First-principles data

We ran DFT (PBEsol) on the (001) surface of orthorhombic MnCoGe (10.5 Å thick film) and found that its WF is 4.49 eV.
When a (10-10) surface slab of Au1 V6 (~10 Å thick ({541} of the parent cubic lattice), outermost V replaced by Mn) is calculated with DFT (PBEsol), the WF is 4.59 eV.
When neutral scandium on the rhodium site in Ni4 Rh1 Sc1 (No. 216) (relative to the pure elements, supercell of 24 atoms) is calculated with DFT-LDA (remark: doubtful: it includes the strain energy of another functional's geometry), the formation energy is -2.32 eV.
When hexagonal Mn3Ga is calculated with r2SCAN meta-GGA (remark: not the ground state), the average DOS within approximately ±0.4 eV of the Fermi level is 0.758 states/eV per atom, the degree of spin polarisation around EF is -50.42 % and the max. atomic spin moment ms is 3.672 μB. Experiment gives it an ordered moment of 2.4 μB (D0_19, for Mn).
When a neutral boron interstitial defect in As4 Ge1 S3 Y8 (No. 166) (relative to the pure elements, supercell of 32 atoms) is calculated with PET-MAD-S 1.6 (machine-learned potential), the formation energy is 2.52 eV.
When Cd2 Mg1 O8 Zn5 (No. 6) is calculated with AM05, the mean atomic volume is 12.8 Å³ per atom.
When Au1 In4 Ni2 (No. 166) is calculated with DFT-LDA, the average DOS within approximately ±0.2 eV of the Fermi level is 0.473 states/eV per atom.
We ran DFT-LDA on L21-TiNi2Al and found that its average DOS within approximately ±0.4 eV of the Fermi level is 0.772 states/eV per atom.
When neutral arsenic on the phosphorus site (site 2 of 3) in Al6 As2 P3 Sb1 (No. 8) (calculated in a cell of 72 atoms) is calculated with HSE06 hybrid DFT, the computed largest energy gap near the Fermi level is 1.458 eV and the computed HOMO-LUMO energy gap ΔEHL is 1.458 eV.
When a molybdenum atom occupying a tantalum lattice site in Ni1 Ta2 V3 (No. 166) (sublattice concentration 1/8) is calculated with HISS, the average DOS within approximately ±0.4 eV of the Fermi level is 0.748 states/eV per atom.
We ran HSE06 hybrid DFT on the (11-20) surface of HfTaCN (P3m1) (7.7 Å film) and found that its WF is 3.89 eV.
We ran DFT (PBEsol) on Mo3 Ta5 (No. 12) and found that its ΔEf is -0.14 eV/atom.
When BaTaRhO6 (P312) is calculated with HISS, the net magnetic moment μ is 0.22 Bohr magnetons per atom.
We ran MACE-MPA-0 (machine-learned potential) on an oxygen atom occupying a nitrogen lattice site in Al1 La3 N1 (No. 166) (sublattice concentration 1/7) and found that its substitution energy E_sub is -3.17 eV.
We ran r2SCAN meta-GGA on Rh substituting for In in In2Ge2O7 (Fd-3m) (1 in 8) and found that its total spin moment per cell is 2 μB and its max. atomic spin moment ms is 1.313 μB.
We ran PET-OMat-S (machine-learned potential) on a zinc atom occupying a cobalt lattice site in Heusler Co2MnGa (sublattice concentration 1/16) and found that its substitution energy E_sub is 0.71 eV.
We ran r2SCAN meta-GGA on the (001) surface of Ru1 Se1 Te1 (No. 198) (12.3 Å thick film) and found that its E_vac − E_VBM is 5.09 eV.
We ran PBEsol+DMFT on the (11-20) surface of Cr1 Rb1 Se2 (No. 160) (5.7 Å thick film) and found that its largest persistent d-electron local moment in the paramagnet is 3.297 μB and its max. instantaneous d moment is 3.491 μB.
When an oxygen atom occupying a nitrogen lattice site (next to 2 Hf and 4 Zr) in Hf2 N3 Zr2 (No. 2) (sublattice concentration 1/12) is calculated with r2SCAN+D3(BJ)-ATM, the average DOS within approximately ±0.4 eV of the Fermi level is 0.367 states/eV per atom.
When a neutral rhodium vacancy defect in Rh1 Si2 (No. 64) (calculated in a cell of 48 atoms) is calculated with r2SCAN meta-GGA, the mean outward NN displacement Δr around the defect is -0.096 Å and the largest displacement magnitude among host-lattice atoms is 0.176 Å.
We ran r2SCAN+D3(BJ) on a freestanding sheet of Hf1 S3 Se1 Zr1 (No. 12) (3 ML) and found that its EA is 5.29 eV.
When a neutral Zr vacancy (site 1 of 2) in Zr3TiN4 (I4/mmm) (32-atom cell) is calculated with r2SCAN+SOC, the average DOS within approximately ±0.4 eV of the Fermi level is 0.336 states/eV per atom.
When Cu2 Mn1 Se4 Si1 (No. 31) is calculated with TM, the max. atomic spin moment ms is 4.260 μB.
When a phosphorus atom occupying a selenium lattice site in S1 Se1 Tl1 Y1 (No. 186) (sublattice concentration 1/8) is calculated with SevenNet-l3i5 (machine-learned potential), the substitution energy E_sub is 1.91 eV.
We ran HSE06 hybrid DFT on the (101) surface of Mn2GeSe4 (I-42m) (10.1 Å film) (remark: not the ground state) and found that its max. atomic spin moment ms is 4.513 μB.
We ran r2SCAN meta-GGA on the (100) surface of Mg1 Ni1 Si1 (No. 129) (7.7 Å thick film) and found that its surface energy γ is 1.30 J/m².
We ran r2SCAN+D3(BJ) on BiSF (P3m1) (remark: doubtful) and found that its unit-cell parameter c is 4.332 Å and its mean interlayer spacing ⟨d⟩ is 4.332 Å.
We ran PET-MAD-S 1.6 (machine-learned potential) on Fr4CuBr3 (Cmmm) and found that its bulk modulus B is 11 GPa.
When Cd1 Ge2 Y2 (No. 127) is calculated with DFT (PBEsol), the cell parameter a is 7.213 Å and the unit-cell parameter c is 4.154 Å.
We ran MACE-MPA-0 (machine-learned potential) on Sc4Pt2CuZn (R-3m) and found that its lowest optical phonon frequency at Γ (imaginary shown as negative) is 45.55 1/cm.
We ran r2SCAN meta-GGA on MoCo4 (C2/m) (remark: doubtful: the result may have an error that comes from the set-up or the analysis) and found that its shear modulus (VRH average) is 78.48 GPa and its E_VRH is 203.7 GPa.
We ran r2SCAN meta-GGA on In substituting for Hg in HgZn3S3Te (Cm) (1 in 4) and found that its unit cell dimension b is 3.994 Å, its unit-cell parameter c is 6.934 Å, its doped-site bond distance d_avg, averaged over the 4 nearest neighbours is 2.702 Å and its change in average atomic volume is 0.124 %.